DFT results

Compound & Symmetry & System & Theory & Remark & Result & measured \\
\hline
Ag$_{5}$Pb$_{2}$O$_{6}$ & P$\bar{3}$1m & neutral Ag-site vacancy (V$_{Ag}$) (3-fold site), 26-atom host supercell & DFT (LDA) & - & electronic DOS in a window of about ±0.4 eV centered on the Fermi energy 0.100 states/eV per atom & - \\
Ti$_{2}$RuCoSi$_{2}$ (100) & Pmn2$_{1}$ & 5.7 Å slab & DFT-PBEsol & - & electronic DOS in a window of about ±0.2 eV centered on the Fermi energy 0.539 states/eV per atom & - \\
RbMgIrCl$_{6}$ & P312 & neutral interstitial H (H$_{i}$), relative to the pure elements, supercell of 27 atoms & optPBE-vdW & doubtful: it includes the strain energy of another functional's geometry & E$_{form}$ 1.16 eV & - \\
Fr$_{2}$Na$_{3}$I$_{5}$ (010) & C2/m & 7.4 Å slab & hybrid DFT (HSE06) & - & VBM depth below vacuum 5.57 eV & - \\
CsPSSe2 & Immm & Cl substituting for Se, 1 in 16 & DFT (r2SCAN) & - & cell parameter a 7.415 Å; b-axis lattice constant 9.333 Å; cell parameter along the c axis 9.748 Å; ⟨d$_{NN}$⟩ at the dopant site 2.761 Å; ΔV$_{atom}$/V$_{atom}$ -1.038 % & - \\
CuIrS2 & C2/m & (100) surface, 11.7 Å film & DFT-PBEsol & - & VBM depth below vacuum 4.21 eV & - \\
CaRu$_{2}$P$_{2}$ & I4/mmm & Mg replacing Ca (Mg$_{Ca}$), 1 of 5 replaced & TM & doubtful: it includes the strain energy of another functional's geometry & energy of substitution 1.40 eV & - \\
BaMoWO$_{6}$ & P312 & - & DFT (r2SCAN) & - & electronic DOS in a window of about ±0.4 eV centered on the Fermi energy 0.266 states/eV per atom; spin polarization near the Fermi level 99.24 %; maximum site-projected spin moment 1.572 Bohr magnetons & - \\
ScCuSnSe$_{2}$Te & Cmcm & - & PET-OMat-S (machine-learned potential) & - & atomic volume 24.3 Å^3/atom & - \\
YIr$_{2}$P$_{2}$ & - & (100) slab, ≈8-Å-thick layer, indices in the ordered crystal's lattice basis & HISS & - & electron work function 4.33 eV & - \\
Lu$_{2}$Au$_{2}$In (100) & P4/mbm & 3.9 Å slab & HISS & doubtful & electronic DOS in a window of about ±0.2 eV centered on the Fermi energy 0.565 states/eV per atom & - \\
Nb$_{2}$RuIr$_{9}$ & P4/mmm & - & SG4 & - & electronic DOS in a window of about ±0.4 eV centered on the Fermi energy 0.741 states/eV per atom & - \\
FePd$_{4}$Ni$_{7}$ & P2/m & - & PET-OMat-S (machine-learned potential) & - & atomic volume 12.5 Å^3/atom & - \\
La$_{3}$Zn$_{2}$Al (110) & P4/mmm & 13.0 Å slab & hybrid DFT (HSE06) & - & calculated bandgap energy 0.00 eV & - \\
HoMn2Si2 & I4/mmm & - & PBEsol+SOC & - & total magnetic moment per atom 1.41 μB per atom & saturation moment per atom 1.33 μB (ThCr2Si2 type, powder, 4.2 K, at 20 kOe, Faraday method) \\
ordered BaInAs$_{0.25}$P$_{0.75}$ & Pm & - & SevenNet-0 (machine-learned potential) & - & Hill-averaged shear modulus G$_{H}$ 13.89 GPa; isotropic Young's modulus in the Voigt–Reuss–Hill (VRH) scheme 36.51 GPa; maximum zone-centre phonon frequency ω$_{max}$ of the modelled cell 207.4 cm-1; mixing enthalpy with respect to Pnma BaInP and Pnma BaInAs 1.280 meV atom⁻¹; VRH Poisson's ratio 0.314; v$_{L}$ (polycrystal) 3.175 km/s & - \\
zinc orthosilicate phase II & - & Te replacing Si (Te$_{Si}$), 1 of 4 replaced & DFT (r2SCAN) & - & cell parameter a 7.091 Å; cell parameter along the c axis 6.621 Å; average nearest-neighbor distance at the 4-coordinate dopant site 2.049 Å; ΔV$_{atom}$/V$_{atom}$ 4.349 % & - \\
Al$_{7}$As$_{4}$Sb$_{3}$ & Imm2 & neutral Al-site vacancy (V$_{Al}$) (site 1 of 4), 28-atom host supercell & DFT (r2SCAN) & - & average displacement of first-nearest-neighbor atoms away from the defect site -0.275 Å; maximum change in position of a host atom 0.711 Å & - \\
Hf5Zr3N4 & Cm & - & r2SCAN+SOC & - & electronic DOS in a window of about ±0.4 eV centered on the Fermi energy 0.625 states/eV per atom & - \\
HfWZn$_{4}$ & F$\bar{4}$3m & neutral W on the Hf site (W$_{Hf}$), 24-atom host supercell & DFT-PBEsol & - & electronic DOS in a window of about ±0.4 eV centered on the Fermi energy 0.445 states/eV per atom & - \\
InAl$_{2}$NP$_{2}$ & Imm2 & - & vdW-DF2 & doubtful & hole eff. mass (directional harmonic avg.) 0.321 m₀ & - \\
CoPd$_{2}$ (001) & Immm & 4.0 Å slab & BEEF-vdW & - & calculated bandgap energy 0.00 eV & - \\
NaBa2RuO6 & Fm-3m & (110) surface, 5.8 Å film & hybrid DFT (HSE06) & - & calculated bandgap energy 1.36 eV & - \\
Au$_{6}$Ag$_{5}$Ge (001) & Immm & 18.3 Å slab & SG4 & - & electronic DOS in a window of about ±0.2 eV centered on the Fermi energy 0.305 states/eV per atom & - \\
LaY$_{3}$In$_{2}$ (110) & Pmc2$_{1}$ & 14.0 Å slab & hybrid DFT (HSE06) & doubtful: it includes the strain energy of another functional's geometry & surface energy per unit area 1.05 J/m2 & - \\
LaLuNb$_{2}$O$_{8}$ & P2 & Cl replacing O (Cl$_{O}$) (site 1 of 4), 1 of 16 replaced & hybrid DFT (HSE06) & doubtful: the cells may differ in a second way, such as a distortion that only some of them made, so their differences needn't come from the stated change & calculated widest band gap in the vicinity of the Fermi level 3.200 eV; calculated energy gap between occupied and unoccupied states 1.795 eV & - \\
Sn$_{2}$TiS$_{4}$Te$_{2}$ & C2/m & - & r2SCAN+D3(BJ) & - & bulk elastic modulus 26 GPa & - \\
ordered Hg$_{0.4}$Zn$_{0.6}$S$_{0.8}$Se$_{0.2}$ & Cm & Sb replacing S (Sb$_{S}$) (site 3 of 4), 1 of 20 replaced & DFT (LDA) & doubtful: it includes the strain energy of another functional's geometry & energy of substitution 2.48 eV & - \\
K$_{2}$LiScCl$_{6}$ (100) & I4/m & 3.4 Å slab & r2SCAN+rVV10 & - & surface energy per unit area 0.45 J/m2 & - \\
NbWSi$_{3}$C$_{5}$ & P3m1 & neutral Si-site vacancy (V$_{Si}$) (site 3 of 3), relative to the pure elements, supercell of 40 atoms & hybrid DFT (HSE06) & doubtful: it includes the strain energy of another functional's geometry & E$_{form}$ 6.39 eV & - \\
Ag2Bi2O2SSe & P4mm & Cl substituting for S, 1 in 4 & DFT (LDA) & - & calculated widest band gap in the vicinity of the Fermi level 0.271 eV; calculated energy gap between occupied and unoccupied states 0.000 eV & - \\
Li$_{3}$CuCl$_{4}$ & R3m & - & DD-RSH-CAM & - & calculated widest band gap in the vicinity of the Fermi level 6.589 eV; calculated energy gap between occupied and unoccupied states 6.589 eV & - \\